First-principles data

DFT-HSE06 gives Re on the In site in Al7InN8 (space group Cm, no. 8) (an ordered alloy, with the pure elements as reservoirs) (remark: a hybrid suits this metal reservoir poorly; not checked against measurements) a formation energy with Fermi level in mid gap of 2.27 eV, a most stable charge with Fermi level in mid gap of 2 e, a formation energy with Fermi level at valence band top (charge +4) of -3.02 eV, a formation energy with Fermi level at valence band top (charge +3) of -2.88 eV, a formation energy with Fermi level at valence band top (charge +2) of -2.27 eV and a formation energy with Fermi level at valence band top (charge +1) of 0.06 eV.

r²SCAN with HSE06 band edges predicts that P on the Zn site in Zn3MgSe4 (space group P-43m, no. 215) (an ordered alloy, in the growth that favours it most, with chemical potentials relative to the elements of 0 eV for P and -1.35 eV for Zn) (remark: not checked against measurements) has a formation energy with Fermi level in mid gap of 2.21 eV.

r²SCAN with HSE06 band edges predicts that Pd in an interstitial position in cubic lanthanum sesquioxide (space group Ia-3, no. 206) (with the pure elements as reservoirs) (remark: a lower state may be missing; not checked against measurements) has a formation energy with Fermi level in mid gap of 2.21 eV and a most stable charge with Fermi level in mid gap of 0.00 e.

rev-vdW-DF2 with HSE06 band edges gives interstitial Au in wurtzite CdS (space group P63mc) (with the pure elements as reservoirs) (remark: a lower state may be missing; not checked against measurements) a formation energy with Fermi level in mid gap of 1.26 eV and a most stable charge with Fermi level in mid gap of 1 e.

rev-vdW-DF2 with HSE06 band edges gives Sc on the Al site in AlGa3P4 (space group P-43m, no. 215) (an ordered alloy, with the pure elements as reservoirs) (remark: not checked against measurements) a formation energy with Fermi level in mid gap of 0.13 eV and a most stable charge with Fermi level in mid gap of 0.00 e.

DFT-HSE06 predicts that Pt on the Al site in Al3InP4 (space group P-43m, no. 215) (an ordered alloy, with the pure elements as reservoirs) (remark: a hybrid suits this metal reservoir poorly; not checked against measurements) has a formation energy with Fermi level in mid gap of 2.33 eV, a most stable charge with Fermi level in mid gap of 0.00 e, a formation energy with Fermi level at valence band top (charge +1) of 1.66 eV, a formation energy with Fermi level at valence band top (charge 0) of 2.33 eV, a formation energy with Fermi level at valence band top (charge -1) of 3.57 eV and a formation energy with Fermi level at valence band top (charge -2) of 5.53 eV.

rev-vdW-DF2 with HSE06 band edges predicts that Re on the Zn site in zincblende zinc monosulfide (with the pure elements as reservoirs) (remark: not checked against measurements) has a formation energy with Fermi level in mid gap of 4.23 eV and a most stable charge with Fermi level in mid gap of 1 e.

rev-vdW-DF2 with HSE06 band edges gives Pt on the B site in Al7BN8 (space group Cm, no. 8) (an ordered alloy, with the pure elements as reservoirs) (remark: not converged with the cell's size; not checked against measurements) a formation energy with Fermi level in mid gap of 4.50 eV and a most stable charge with Fermi level in mid gap of -1 e.

r²SCAN+rVV10 with HSE06 band edges predicts that Sn on the Bi site in rhombohedral dibismuth tritelluride (space group R-3m, no. 166) (with the pure elements as reservoirs) (remark: not checked against measurements) has a formation energy with Fermi level in mid gap of 0.16 eV and a most stable charge with Fermi level in mid gap of -1 e.

rev-vdW-DF2 with HSE06 band edges gives Li on the B site in cubic boron monoarsenide (space group F-43m, no. 216) (with the pure elements as reservoirs) (remark: not checked against measurements) a formation energy with Fermi level in mid gap of 1.80 eV and a most stable charge with Fermi level in mid gap of -1 e.

r²SCAN with HSE06 band edges gives Re on the Li site in ferroelectric lithium metaniobate (with the pure elements as reservoirs) (remark: not checked against measurements) a formation energy with Fermi level in mid gap of 1.19 eV and a most stable charge with Fermi level in mid gap of 4 e.

r²SCAN with HSE06 band edges gives Ba on the Al site in luzonite AlGa3As4 (an ordered alloy, with the pure elements as reservoirs) (remark: not converged with the cell's size; not checked against measurements) a formation energy with Fermi level in mid gap of 2.00 eV and a most stable charge with Fermi level in mid gap of -1 e.

DFT-HSE06 predicts that Se on the O site in rhombohedral barium metatitanate (space group R3m, no. 160) (with the pure elements as reservoirs) (remark: not checked against measurements) has a formation energy with Fermi level in mid gap of 5.35 eV, a most stable charge with Fermi level in mid gap of 0.00 e, a formation energy with Fermi level at valence band top (charge +4) of -0.85 eV, a formation energy with Fermi level at valence band top (charge +2) of 1.90 eV and a formation energy with Fermi level at valence band top (charge 0) of 5.35 eV.

r²SCAN+rVV10 with HSE06 band edges predicts that Sn on the Ga site in AlGaSb2 (space group P-4m2, no. 115) (an ordered alloy, with the pure elements as reservoirs) (remark: not checked against measurements) has a formation energy with Fermi level in mid gap of 0.67 eV and a most stable charge with Fermi level in mid gap of 1 e.

DFT-HSE06 predicts that Re on the Hf site in hafnium zirconate (space group P-1, no. 2) (an ordered alloy, with the pure elements as reservoirs) (remark: a hybrid suits this metal reservoir poorly; not checked against measurements) has a formation energy with Fermi level in mid gap of 7.49 eV, a most stable charge with Fermi level in mid gap of 1 e, a formation energy with Fermi level at valence band top (charge +3) of 1.47 eV, a formation energy with Fermi level at valence band top (charge +2) of 2.84 eV, a formation energy with Fermi level at valence band top (charge +1) of 4.76 eV and a formation energy with Fermi level at valence band top (charge 0) of 7.73 eV.

rev-vdW-DF2 with HSE06 band edges gives Mg on the Al site in Al2SbAs (space group P-4m2, no. 115) (an ordered alloy, with the pure elements as reservoirs) (remark: not checked against measurements) a formation energy with Fermi level in mid gap of 0.30 eV and a most stable charge with Fermi level in mid gap of -1 e.

r²SCAN+rVV10 with HSE06 band edges predicts that Pt in an interstitial position in rhombohedral germanium(II) telluride (with the pure elements as reservoirs) (remark: a lower state may be missing; not checked against measurements) has a formation energy with Fermi level in mid gap of 0.59 eV.

rev-vdW-DF2 with HSE06 band edges predicts that O in an interstitial position in Al4Sb3As (space group P-43m, no. 215) (an ordered alloy, with the pure elements as reservoirs) (remark: a lower state may be missing; not checked against measurements) has a formation energy with Fermi level in mid gap of -2.34 eV and a most stable charge with Fermi level in mid gap of -2 e.

rev-vdW-DF2 with HSE06 band edges predicts that In on the Ga site in AlGa7As8 (space group F-43m, no. 216) (an ordered alloy, on the 24g site with 4 As neighbours at a mean 2.46 Å, with the pure elements as reservoirs) (remark: not checked against measurements) has a formation energy with Fermi level in mid gap of 0.50 eV and a most stable charge with Fermi level in mid gap of 0.00 e.

DFT-HSE06 gives Ru on Al's site in InAlP2 (space group P-4m2) (with the pure elements as reservoirs) (remark: a hybrid suits this metal reservoir poorly; not checked against measurements) a formation energy with Fermi level in mid gap of 2.30 eV, a most stable charge with Fermi level in mid gap of 0.00 e, a formation energy with Fermi level at valence band top (charge +1) of 1.54 eV, a formation energy with Fermi level at valence band top (charge 0) of 2.30 eV, a formation energy with Fermi level at valence band top (charge -1) of 3.64 eV and a formation energy with Fermi level at valence band top (charge -2) of 5.75 eV.

DFT-HSE06 predicts that interstitial K in Aurivillius-phase SrBi2Ta2O9 (space group Cmc21) (with the pure elements as reservoirs) (remark: a lower state may be missing; not checked against measurements) has a formation energy with Fermi level in mid gap of 0.63 eV, a most stable charge with Fermi level in mid gap of 1 e and a formation energy with Fermi level at valence band top (charge +1) of -1.25 eV.

r²SCAN+rVV10 with HSE06 band edges gives Ag on the Ge site in Ge4Se3S (space group P-1, no. 2) (an ordered alloy, on the 2i site with 1 S + 2 Se neighbours at a mean 2.53 Å, with the pure elements as reservoirs) (remark: not checked against measurements) a formation energy with Fermi level in mid gap of 0.27 eV and a most stable charge with Fermi level in mid gap of -1 e.

rev-vdW-DF2 with HSE06 band edges gives Ag on Pb's site in galena (PbS) (space group Fm-3m) (with the pure elements as reservoirs) (remark: not checked against measurements) a formation energy with Fermi level in mid gap of 1.09 eV and a most stable charge with Fermi level in mid gap of -1 e.

DFT-HSE06 gives interstitial Fe in Si2CN4 (space group Aea2) (with the pure elements as reservoirs) (remark: a lower state may be missing; a hybrid suits this metal reservoir poorly; not checked against measurements) a formation energy with Fermi level in mid gap of 2.25 eV, a most stable charge with Fermi level in mid gap of 1 e, a formation energy with Fermi level at valence band top (charge +2) of -2.91 eV, a formation energy with Fermi level at valence band top (charge +1) of -0.64 eV, a formation energy with Fermi level at valence band top (charge 0) of 2.70 eV and a formation energy with Fermi level at valence band top (charge -1) of 6.48 eV.